First-principles data

r2SCAN meta-GGA predicts that the recoil ejection of SiF2(NH2)(NH3) from the surface of rearranged form of amorphous Si3N4 with NH2 and NH, then modified (added HF: 6.9 per nm²) (kick along the outward normal to the group fragment of 1 Si, 2 F, 2 N and 5 H as a whole, which has 1 Si-N bond to the surface and whose Si lies 1.24 Å below the highest atom, 1.16 nm² cell at 0 K) (remark: a learned potential made the glass) has a length of its Si-N bond to the surface (before the kick) of 1.74 Å, a mean Si-N bond length within the group (before the kick) of 1.89 Å, a mean Si-F bond length within the group (before the kick) of 1.64 Å, a mean N-H bond length within the group (before the kick) of 1.02 Å, a total Bader charge of the group (before the kick) of 0.75 e and a Bader charge of the kicked Si (before the kick) of 3.18 e.